r²SCAN+rVV10 predicts that a surface Rh atom (bonded to 9 Rh, and to Al of the adsorbate; level with the adsorbate-free surface's top heavy atom) beside reacted AlHMe2 (split into C2H6Al (on Rh) and H (on Rh)) on pristine rhodium (111) substrate (θ = 1.01 nm⁻²) (remark: other products may be lower) has a shortest bond length Rh-Rh of 2.63 Å, a longest bond length Rh-Rh of 2.78 Å and a bond length Rh-Al (to the adsorbate) of 2.44 Å.